Calculated properties

r2SCAN+rVV10 run on Mg3ZnO4 [P4/nmm], (100) surface, 7.5 Å film finished: surface energy γ = 2.48 J m-2
MACE-MPA-0 (machine-learned potential) run on (010) MoScB₂ surface [Amm2, orthorhombic], t_film = 9.7 Å finished: surface energy γ = 2.91 J m-2
GAM run on (100) Ag₄TeO₅ surface [I4/m, tetragonal], t_film = 12.4 Å (remark: doubtful: it includes the strain energy of another functional's geometry) finished: surface energy γ = 0.80 J m-2
PBEsol run on CaGa4 [C2/m], (010) surface, 6.1 Å film finished: surface energy γ = 0.92 J m-2
r2SCAN run on (110) CuMo₄Nb₅ surface [P4/mmm, tetragonal], t_film = 9.1 Å finished: surface energy γ = 2.57 J m-2
WC run on (101̄0) In₃PdRh₂Y₃ surface [P6̄2m, hexagonal], t_film = 19.4 Å (remark: doubtful: it includes the strain energy of another functional's geometry) finished: surface energy γ = 1.48 J m-2
r2SCAN+SOC run on (010) MoW₂Nb₂Ta surface [Amm2, orthorhombic], t_film = 6.8 Å finished: surface energy γ = 2.98 J m-2
r2SCAN run on (100) AlCsH₂ surface [Cmcm, orthorhombic], t_film = 11.9 Å finished: surface energy γ = 0.34 J m-2
r2SCAN run on (100) Ga₂Ir₂La surface [P4/nmm, tetragonal], t_film = 8.5 Å finished: surface energy γ = 1.47 J m-2
PET-OMat-S (machine-learned potential) run on (101̄0) Al₃Ni₂IrY₃ surface [P6̄2m, hexagonal], t_film = 18.1 Å finished: surface energy γ = 1.26 J m-2
PBEsol run on (100) Sn₅AgSb₄ surface [I4/mmm, tetragonal], t_film = 12.0 Å finished: surface energy γ = 0.30 J m-2
HSEsol run on (101) Ra₂TeH₂ surface [I4/mmm, tetragonal], t_film = 12.7 Å (remark: doubtful: it includes the strain energy of another functional's geometry) finished: surface energy γ = 0.48 J m-2
r2SCAN run on (100) V₅Si surface [Cmmm, orthorhombic], t_film = 8.1 Å finished: surface energy γ = 2.62 J m-2
PET-OMat-S (machine-learned potential) run on (100) NiFeCaSi₂ surface [I4̄m2, tetragonal], t_film = 9.7 Å finished: surface energy γ = 1.58 J m-2
SevenNet-0 (machine-learned potential) run on Pu3Ga [Pm-3m], (311) surface, 4.0 Å film (remark: not the ground state) finished: surface energy γ = 0.60 J m-2
HSE06 run on Y2ZrSb3 [I4/mmm], (001) surface, 9.0 Å film (remark: doubtful: it includes the strain energy of another functional's geometry) finished: surface energy γ = 0.58 J m-2
optPBE-vdW run on (101̄0) Ga₂RuY₆ surface [P6̄2m, hexagonal], t_film = 20.0 Å (remark: doubtful: it includes the strain energy of another functional's geometry) finished: surface energy γ = 1.10 J m-2
PET-MAD-S 1.6 (machine-learned potential) run on BaN3Cl [P21/m], (010) surface, 6.7 Å film finished: surface energy γ = 0.41 J m-2
PBEsol run on (112̄0) BiAgSr surface [R3̄m, rhombohedral], t_film = 7.5 Å finished: surface energy γ = 0.64 J m-2
LDA run on (101̄0) AlZnPd₄Zr₂ surface [P3̄m1, trigonal], t_film = 11.1 Å (remark: doubtful: it includes the strain energy of another functional's geometry) finished: surface energy γ = 2.31 J m-2
r2SCAN+SOC run on (010) AlPt₄Sc₂Ge surface [Amm2, orthorhombic], t_film = 7.0 Å (remark: doubtful: it includes the strain energy of another functional's geometry) finished: surface energy γ = 1.72 J m-2
HSE06 run on Ti3VC2Sb2 [P3m1], (11-20) surface, 4.8 Å film (remark: doubtful: it includes the strain energy of another functional's geometry) finished: surface energy γ = 1.83 J m-2
EAM (force field) run on (110) CuNiCo surface [P4mm, tetragonal], t_film = 5.2 Å finished: surface energy γ = 1.82 J m-2
PBEsol run on KSmS2 [R-3m], (11-20) surface, 4.1 Å film finished: surface energy γ = 0.60 J m-2
AM05 run on MgCd4S3Te2 [I-4m2], (100) surface, 6.5 Å film (remark: doubtful: it includes the strain energy of another functional's geometry) finished: surface energy γ = 0.36 J m-2
r2SCAN+SOC run on (110) AuGeP₂ surface [I4̄2d, tetragonal], t_film = 7.8 Å (remark: doubtful: it includes the strain energy of another functional's geometry) finished: surface energy γ = 0.59 J m-2
r2SCAN run on (110) MgCa₅ surface [P4/mmm, tetragonal], t_film = 11.1 Å finished: surface energy γ = 0.53 J m-2
PET-MAD-S 1.6 (machine-learned potential) run on (100) TaZrN₃ surface [Pnma, orthorhombic], t_film = 11.4 Å finished: surface energy γ = 1.28 J m-2
PBEsol run on (101) PdPt₄Fe₅ surface [P4/mmm, tetragonal], t_film = 10.6 Å finished: surface energy γ = 2.42 J m-2
PET-OMat-S (machine-learned potential) run on (010) manganese tetraboride surface [Pnnm, orthorhombic], t_film = 13.3 Å finished: surface energy γ = 3.71 J m-2
HSE06 run on (001) copper(II) tantalate surface [P1̄, triclinic], t_film = 11.9 Å (remark: not the ground state) finished: surface energy γ = 1.30 J m-2
PET-OMAD-S (machine-learned potential) run on (010) PdRu₆Nb₅ surface [Immm, orthorhombic], t_film = 10.1 Å finished: surface energy γ = 2.38 J m-2